Calculated properties

KCoO2 [P212121] by r2SCAN+U → calculated lowest direct bandgap 1.49 eV
Ca2CrO3 [Immm] by r2SCAN meta-GGA → calculated lowest direct bandgap 1.17 eV
NaCdVO4 [Cmcm] by HSE06 hybrid DFT → calculated lowest direct bandgap 4.70 eV
LiCuAl2Se4 [Pc] by HSE06 hybrid DFT → calculated lowest direct bandgap 3.07 eV, D_calc 4.05 g/cm3, E_compound − E_competing phases 5 meV per atom
Ag2TeS3 [Cc] by HSE06 hybrid DFT → calculated lowest direct bandgap 2.27 eV
HgSO4 [Pmn21] by DFT (PBE) → calculated lowest direct bandgap 1.70 eV
TlScP2S7 [C2] by HSE06 hybrid DFT → calculated lowest direct bandgap 3.02 eV
Ho2NBr3 [C2/m] by optB86b-vdW (remark: 4f levels left out) → calculated lowest direct bandgap 2.14 eV
BaFe2O4 [P-62c] by r2SCAN+U → calculated lowest direct bandgap 3.72 eV
Rb2CuCl4 [Cmce] by r2SCAN+rVV10 → calculated lowest direct bandgap 1.14 eV
KHCO3 [P1] by PBE0 → calculated lowest direct bandgap 7.57 eV, D_calc 1.98 g/cm3, E_compound − E_competing phases 19 meV per atom
RaLaCuSe3 [Cmcm] by HSE06 hybrid DFT → calculated lowest direct bandgap 2.30 eV
Cs3V2F9 [Ama2] by r2SCAN+U → calculated lowest direct bandgap 1.86 eV
AsTeCl [Amm2] by HSE06 hybrid DFT → calculated lowest direct bandgap 1.88 eV
Sr2SbI [P63/mmc] by HSE06 hybrid DFT → calculated lowest direct bandgap 2.03 eV
Cu2GaAlS4 [P-4m2] by HSE06 hybrid DFT → calculated lowest direct bandgap 2.16 eV